1. F6 Ni1 Rh1 (R-3, No. 148), oxygen-on-fluorine substitution (O_{F}), 4.17% O doping: DFT-r2SCAN (remark: doubtful: two programs disagree under PBEsol) net spin moment of the cell 11 μB
2. A-Gd2O3, zirconium-on-gadolinium substitution (Zr_{Gd}), substituted fraction x = 1/12: DFT-HSE06 (remark: doubtful) net spin moment of the cell 77 μB, largest spin moment on one atom 6.854 μB
3. Cl4 Os1 (Cmmm, No. 65), bismuth-on-osmium substitution (Bi_{Os}), substituted fraction x = 1/6: DFT (LDA) net spin moment of the cell 2.993 μB, largest spin moment on one atom 1.348 μB
4. Ge2 Se8 Si1 Sn1 (P2, No. 3), indium-on-germanium substitution (In_{Ge}) (site 2 of 2), substituted fraction x = 1/8: DFT-r2SCAN net spin moment of the cell 0.933 μB, largest spin moment on one atom 0.076 μB
5. Au1 F6 Rb1 (R-3, No. 148), neutral fluorine vacancy defect (Vac_{F}), supercell of 24 atoms: DFT-PBEsol net spin moment of the cell 1 μB, largest spin moment on one atom 0.380 μB
6. ZnO2 (Pa-3), Sc substituting for Zn, 1 in 16: r2SCAN+D3(BJ)-ATM net spin moment of the cell 1 μB, largest spin moment on one atom 0.109 μB
7. Ba1 Cr1 S2 (P4/nmm, No. 129), yttrium-on-barium substitution (Y_{Ba}), substituted fraction x = 1/8: DFT-PBEsol (remark: doubtful) net spin moment of the cell 0.395 μB, largest spin moment on one atom 3.197 μB
8. CuRhSnSe4 (Imma), Ti substituting for Rh, 1 in 4: DFT-PBEsol (remark: doubtful: the moment doesn't fit the electron count, so bands are partly filled on this k-mesh) net spin moment of the cell 0.669 μB, largest spin moment on one atom 0.488 μB
9. La2Zr2O7 (Fd-3m), Eu substituting for La, 1 in 8: DFT-PBEsol net spin moment of the cell 6 μB, largest spin moment on one atom 6.061 μB
10. M-YTaO4 (C2/c, No. 15), iron-on-tantalum substitution (Fe_{Ta}), substituted fraction x = 1/4: optB86b-vdW+U net spin moment of the cell 3 μB, largest spin moment on one atom 2.975 μB
11. Ba3Mn2S6 (Fmmm), Cs substituting for Ba (8-fold site), 1 in 9: DFT-HSE06 net spin moment of the cell 23.76 μB, largest spin moment on one atom 3.903 μB
12. Ga2AlAsSb2 (P2), Sn substituting for Sb (site 3 of 3), 1 in 8: DFT-r2SCAN (remark: doubtful) net spin moment of the cell 0.239 μB, largest spin moment on one atom 0.043 μB
13. Mg2 Nb1 O6 Sc1 (R3, No. 146), ruthenium-on-niobium substitution (Ru_{Nb}), substituted fraction x = 1/4: DFT-PBEsol net spin moment of the cell 3 μB, largest spin moment on one atom 1.644 μB
14. Li1 O6 Sc1 Si2 (C2/c, No. 15), nitrogen-on-oxygen substitution (N_{O}) (4-fold site), substituted fraction x = 1/24: r2SCAN+D3(BJ)-ATM net spin moment of the cell 1 μB, largest spin moment on one atom 0.596 μB
15. S1 Se1 Zr1 (Pm, No. 6), niobium-on-zirconium substitution (Nb_{Zr}) (next to 4 S and 2 Se), substituted fraction x = 1/8: HSE06+D3(BJ) (remark: doubtful) net spin moment of the cell 1 μB, largest spin moment on one atom 0.497 μB
16. LaVO4 (P21/c), Er substituting for V, 1 in 4: DFT-PBEsol net spin moment of the cell 3 μB, largest spin moment on one atom 2.994 μB
17. KH2N (P21212), neutral H vacancy, 32-atom cell: HLE17 net spin moment of the cell 1 μB, largest spin moment on one atom 0.677 μB
18. O3 Ti1 V1 (R32, No. 155), neutral titanium-on-vanadium antisite (Ti_{V}), supercell of 40 atoms: DFT (LDA) net spin moment of the cell 1 μB, largest spin moment on one atom 1.990 μB
19. Al2 Ga1 In1 O6 (R-3, No. 148), cadmium-on-indium substitution (Cd_{In}), substituted fraction x = 1/4: TASK net spin moment of the cell 1 μB, largest spin moment on one atom 0.115 μB
20. Cr2 Hf1 N4 Zr1 (R3m, No. 160), tungsten-on-chromium substitution (W_{Cr}) (site 1 of 2), substituted fraction x = 1/8: HISS net spin moment of the cell 16.21 μB, largest spin moment on one atom 2.547 μB
21. Mo3 Se8 V1 (P-6m2, No. 187), neutral molybdenum vacancy defect (Va_{Mo}) (site 2 of 2), supercell of 36 atoms: r2SCAN+rVV10 (remark: doubtful) net spin moment of the cell 5.29 μB
22. HMnNiO3 (Cmc21), Au substituting for Mn, 1 in 4: DFT-r2SCAN net spin moment of the cell 4 μB, largest spin moment on one atom 3.376 μB
23. alpha-TeO2, iridium-on-tellurium substitution (Ir_{Te}), 12.5% Ir doping: DFT-r2SCAN net spin moment of the cell 1 μB, largest spin moment on one atom 0.497 μB
24. MgAl2O4 (I41/amd), Ag substituting for Al, 1 in 8: DFT-PBEsol (remark: doubtful: the moment doesn't fit the electron count, so bands are partly filled on this k-mesh) net spin moment of the cell 1.503 μB, largest spin moment on one atom 0.530 μB
25. Mg2Zn2S3Se (R3m), In substituting for Zn (next to 4 S), 1 in 8: DFT-r2SCAN (remark: doubtful: the moment doesn't fit the electron count, so bands are partly filled on this k-mesh) net spin moment of the cell 0.706 μB, largest spin moment on one atom 0.154 μB
26. tetradymite-type Bi2Se2Te, ruthenium-on-bismuth substitution (Ru_{Bi}), substituted fraction x = 1/14: rVV10 (remark: doubtful: the moment doesn't fit the electron count, so bands are partly filled on this k-mesh) net spin moment of the cell 0.750 μB, largest spin moment on one atom 0.413 μB
27. β-SrGeP2O8, tin-on-phosphorus substitution (Sn_{P}), substituted fraction x = 1/8: HLE16 net spin moment of the cell 0.998 μB, largest spin moment on one atom 0.785 μB
28. zinc-blende AlSb, ruthenium-on-aluminum substitution (Ru_{Al}), substituted fraction x = 1/16: HLE17 net spin moment of the cell 1 μB, largest spin moment on one atom 0.815 μB
29. InGa3Se2S2 (P-3m1), Ge substituting for Ga (next to 1 Ga and 3 Se), 1 in 18: MS-PBEl (remark: doubtful) net spin moment of the cell 0.250 μB, largest spin moment on one atom 0.044 μB
30. monoclinic GaTe, mercury-on-gallium substitution (Hg_{Ga}) (site 1 of 3), 5.56% Hg doping: DD-r2SCANH net spin moment of the cell 1 μB, largest spin moment on one atom 0.128 μB
31. Ba1 La2 Te4 (Cmcm, No. 63), arsenic-on-tellurium substitution (As_{Te}) (next to 2 Ba and 2 La), substituted fraction x = 1/16: DFT-PBEsol net spin moment of the cell 0.980 μB, largest spin moment on one atom 0.464 μB
32. O5 Ta1 V1 (Pnma, No. 62), hafnium-on-vanadium substitution (Hf_{V}), substituted fraction x = 1/4: DFT-PBEsol (remark: doubtful) net spin moment of the cell 0.075 μB, largest spin moment on one atom 0.047 μB